{"compound": "GaN(10-10) (clean surface)", "system": "surface Ga atom (bonded to 3 N, and to N of the adsorbate; level with the adsorbate-free surface's top heavy atom; Ga-N 1.92 to 1.96 Å, Ga-adsorbate N 1.96 Å) beside intact adsorbed Ti(NMe2)4, surface coverage 1.01 nm⁻²", "method": "PBEsol ΔSCF on r²SCAN+rVV10 geometries", "remark": "its lab check passed, but had no case like this; partly dissociated, with a bond stretched by over 18%", "Ga 2p3/2 core-level shift with respect to the substrate line [eV]": 0.33}
{"compound": "(010)-oriented β-Ga2O3 with a hydroxylated surface (terminal OH: 5.8 × 10¹⁴ cm⁻², bridging OH: 5.8 × 10¹⁴ cm⁻²)", "system": "surface Ga atom (bonded to 4 O, and to 2 O of the adsorbate; 1.9 Å below the adsorbate-free surface's top heavy atom) beside the adsorbed product of the step OH* + HCOOH → O2CH* + H2O, surface coverage 0.73 nm⁻²", "method": "r²SCAN ΔSCF on r²SCAN+rVV10 geometries", "remark": "its lab check passed, but had no case like this; the product may have lower forms", "Ga 2p3/2 core-level shift with respect to the substrate line [eV]": 0.18, "Ga 2p3/2 initial-state shift vs. the substrate line [eV]": -0.04, "core-hole screening contribution to the Ga 2p3/2 BE shift relative to the substrate signal [eV]": 0.22}
{"compound": "α-cristobalite SiO2(101) with 4.9 single silanols per nm²", "system": "Ga atom (in C4H11GaN2; bonded to 2 N, and to 2 O of the surface) of the adsorbed product of the step O-Ga(NMe2)2* + H → O-Ga(NMe2)(NMeCH2)* + H2 (earlier: Ga(NMe2)3 monomer binds at O-H and loses NMe2 as HNMe2), coverage 0.61 per nm²", "method": "PBEsol ΔSCF on r²SCAN+rVV10 geometries", "remark": "not checked against measurements; the product may have lower forms", "core-level Ga 2p3/2 binding-energy shift (relative to Ga bonded to 3 N in gaseous Ga(NMe2)3) [eV]": 0.99}
{"compound": "GaAs(110) (clean surface)", "system": "surface Ga atom (bonded to 3 As, and to N of the adsorbate; 0.1 Å above the adsorbate-free surface's top heavy atom) beside the adsorbed product of the step SiH3(NiPr2) → SiH3* + NiPr2*, surface coverage 0.74 nm⁻²", "method": "HSE06 ΔSCF on r²SCAN+rVV10 geometries", "remark": "its lab check passed, but had no case like this; the product may have lower forms", "Ga 2p3/2 core-level shift with respect to the substrate line [eV]": -0.19}
{"compound": "hydroxylated monoclinic HfO2(-111) surface (2.3 terminal OH/nm², 2.3 bridging OH/nm²)", "system": "Ga atom (in C4H12GaN2; bonded to 2 N, and to 2 O of the surface) of the adsorbed product of the step O-H* + Ga(NMe2)3 → O-Ga(NMe2)2* + HNMe2, surface coverage 0.76 nm⁻²", "method": "r²SCAN ΔSCF on r²SCAN+rVV10 geometries", "remark": "not checked against measurements; the product may have lower forms", "core-level Ga 2p3/2 binding-energy shift (relative to Ga bonded to 3 N in gaseous Ga(NMe2)3) [eV]": -0.36, "initial-state part of the Ga 2p3/2 shift (relative to Ga bonded to 3 N in gaseous Ga(NMe2)3) [eV]": 0.59, "final-state (screening) part of the Ga 2p3/2 shift (relative to Ga bonded to 3 N in gaseous Ga(NMe2)3) [eV]": -0.95}
{"compound": "bare amorphous Al2O3 substrate", "system": "Ga atom (in C2H6Ga; bonded to 2 C, and to 2 O of the surface) of reacted GaMe3 (split into C2H6Ga (on O) and CH3 (on Al)), surface coverage 0.90 nm⁻²", "method": "PBEsol ΔSCF on r²SCAN+rVV10 geometries", "remark": "not checked against measurements; one small patch, and a learned potential made the glass; other products may be lower", "Ga 2p3/2 core-level shift (CLS) from gallium coordinated to 3 C in an isolated GaMe3 molecule [eV]": -0.34}